{"formula": "RbAgTl₂BrCl₃", "sg": "#6", "case": "on the lattice of RbKTl2BrCl3", "xc": "EV93", "theoretical smallest direct gap [eV]": 3.165}
{"formula": "CuZrGe", "sg": "#139", "case": "on the lattice of CuTiGe", "xc": "GGA-PBEsol", "remark": "doubtful", "Drude plasma energy (mean over directions) [eV]": 4.372, "Drude plasma energy (in the basal plane) [eV]": 4.503, "Drude plasma energy (along c) [eV]": 4.097, "resistivity times mean free path, ρλ (along c) [10⁻¹⁶ Ω m²]": 18.34}
{"formula": "Ni₂CuAgC₈N₈", "sg": "#38", "xc": "r2SCAN+D3(BJ)", "remark": "doubtful", "electron effective mass [m_e]": 1.70}
{"formula": "MnGa₂In₆", "sg": "#189", "xc": "HSE12", "remark": "doubtful", "spin polarisation near the Fermi level [%]": -17.81}
{"formula": "RbAgF2", "sg": "R-3m", "xc": "DFT-LDA", "formation energy [eV/atom]": -1.85}
{"formula": "8H-SiC", "sg": "#186", "case": "at 6 GPa", "xc": "HSE06 hybrid DFT", "theoretical smallest direct gap [eV]": 3.855, "expt.": "SiC (3C, F-43m) at ambient pressure: smallest direct gap 6.0 eV (298 K)"}
{"formula": "MgHgTe2", "sg": "P-4m2", "xc": "r2SCAN meta-GGA", "remark": "doubtful: two programs disagree under PBEsol", "mean lattice thermal conductivity at 300 K [W/(m K)]": 1.579, "mean lattice thermal conductivity at 300 K with a single isotope of each element [W/(m K)]": 1.595}
{"formula": "Ca2Au2SeTeF2", "sg": "P4mm", "xc": "vdW-DF3-opt2", "volume [Å³/atom]": 19.2}
{"formula": "θ-MnN", "sg": "#139", "xc": "PBEsol+SOC", "density of states within about 0.4 eV of the Fermi level [states/eV per atom]": 0.449, "largest spin moment on one atom [μB]": 3.137, "largest orbital moment on one atom, in size [μB]": 0.003, "expt.": "MnN (θ, tetragonally distorted rocksalt, I4/mmm): ordered moment 3.3 μB (for Mn, 298 K, neutron powder diffraction)"}
{"formula": "Nb₂W₂CN", "sg": "#119", "xc": "r2SCAN meta-GGA", "volume [Å³/atom]": 12.8}
{"formula": "fluorite-type SrCl₂", "case": "-2.4% uniaxial strain along [110]", "xc": "PBEsol+D3(BJ)", "remark": "without LO-TO splitting", "highest zone-center phonon [cm-1]": 196}
{"formula": "fergusonite LuNbO₄", "sg": "#15", "case": "+2.4% uniaxial strain along [100], other dimensions held", "xc": "r2SCAN meta-GGA", "mean distance to the nearest neighbour [Å]": 1.952, "shortest distance from Lu to its first shell of neighbours [Å]": 2.308, "longest distance from Lu to its first shell of neighbours [Å]": 2.375}
{"formula": "Cd₂AlBiO₆", "sg": "#146", "xc": "DFT-LDA", "theoretical band gap [eV]": 0.52}
{"formula": "Cd₃Hg₃Se₅Te", "sg": "#156", "xc": "PET-MAD-S 1.6 (machine-learned potential)", "bulk modulus [GPa]": 45}
{"formula": "MgMoRh₂", "sg": "#123", "xc": "PET-OMat-S (machine-learned potential)", "elastic constant C44 [GPa]": 110.5, "Poisson's ratio (Hill average)": 0.279, "longitudinal speed of sound in a polycrystal [km/s]": 5.516, "transverse speed of sound in a polycrystal [km/s]": 3.054, "elastic Debye temperature [K]": 410.8}
{"formula": "BaPb₂Br₅Cl", "sg": "#8", "xc": "PET-OMat-S (machine-learned potential)", "lowest optical phonon at the zone centre (negative if imaginary) [cm⁻¹]": 21.07}